Compound  Space group  Case  Theory  Remark  Result
CaNiSi2  Cmmm  -  PET-OMat-S (machine-learned potential)  without LO-TO splitting  ω_max(Γ) 425 cm⁻¹
CsY2TlTe4  P-6m2  -  DFT (PBEsol)  -  directional harmonic mean hole mass ⟨1/m_h*⟩⁻¹ 0.558 m_0
In4GaPSb4  R3m  -  r2SCAN meta-GGA  -  K_0 47 GPa
CuGa4AlTe8  P-42m  -  Hartree-Fock  -  50th-percentile optical transition energy 10.15 eV
CaHfN2  I41/amd  -  PET-MAD-S 1.6 (machine-learned potential)  -  formation energy per atom -1.74 eV/atom
TiV3Cr8  P-4m2  -  PET-OMat-S (machine-learned potential)  -  formation energy per atom 0.00 eV/atom
Nb6NiPt  Pm-3  -  HSE06 hybrid DFT  -  electronic density of states near the Fermi level (within about 0.2 eV) 0.768 states/eV per atom; G_H 97.14 GPa; Hill-averaged Young's modulus 252.8 GPa; elastic stiffness coefficient c11 415.4 GPa; elastic stiffness coefficient c12 110.1 GPa; elastic stiffness coefficient c44 71.19 GPa
FeSbO4  I41/a  under 6 GPa  HSE12  -  theoretical electronic band gap 3.61 eV
BAl4P4As  I-4  -  r2SCAN meta-GGA  -  formation energy per atom -0.56 eV/atom
ScHfGa4  F-43m  -  MN12-L  -  electronic density of states near the Fermi level (within about 0.2 eV) 0.367 states/eV per atom
Ba4SSe3  Cmmm  -  r2SCAN meta-GGA  -  K_0 40 GPa
Al3P2As  C2/m  ordered variant in C2/m  HSE06 hybrid DFT  doubtful: it includes the strain energy of another functional's geometry  relative energy vs. Immm ordering 0.555 meV per atom
YRu  P63/mmc  -  HSE06 hybrid DFT  -  lowest Γ-point phonon frequency excluding acoustic modes (imaginary reported as negative) 81.19 cm⁻¹
ZnGa2O4 spinel  -  -  DFT (PBEsol)  -  mean atomic volume 10.4 A^3/atom
Pt3TeS3Se2  P3m1  -2% biaxial strain in the (0001) plane  r2SCAN+D3(BJ)  -  electronic density of states near the Fermi level (within about 0.2 eV) 0.110 states/eV per atom; ΔE vs. the undeformed cell 8.960 meV per atom; direction-averaged in-plane stress σ_ip (positive for tension) -3.556 GPa
Li2SrGeSe4  I-42m  -  DFT-LDA  -  average electron effective mass 0.34 m_0
Mn2FeAs  F-43m  -  PET-OMat-S (machine-learned potential)  -  v_L (polycrystal) 5.756 km s⁻¹; polycrystalline transverse sound velocity 2.924 km s⁻¹; Debye temperature derived from elastic moduli 430.0 K
EuRuAs  P4/nmm  -  optB88-vdW+U  -  electronic density of states near the Fermi level (within about 0.2 eV) 0.673 states/eV per atom; spin polarization around the Fermi energy 0.05 %; maximum spin magnetic moment on a single atom 6.805 μ_B
Fr4K2ICl5  P-3m1  -  DFT (PBEsol)  -  mean atomic volume 41.1 A^3/atom
Mn4HgGaC2  P-6m2  -  BEEF-vdW  -  formation energy per atom -0.04 eV/atom
CrAg3Te4  P-43m  -  DFT (PBEsol)  -  electronic density of states near the Fermi level (within about 0.4 eV) 0.494 states/eV per atom; spin polarization around the Fermi energy 42.20 %; maximum spin magnetic moment on a single atom 1.847 μ_B
Pt4NiCu3  P4/mmm  under uniaxial strain of +3% in the [100] direction  PET-OMat-S (machine-learned potential)  -  ΔE vs. the undeformed cell 4.792 meV per atom; σ_uniaxial (tensile > 0) 3.836 GPa
V2OH2F2  C2/c  -  HSE06 hybrid DFT  -  net magnetization 0.57 μB/atom
C16H11IO  P1  under 2 GPa  EV93  -  theoretical electronic band gap 1.90 eV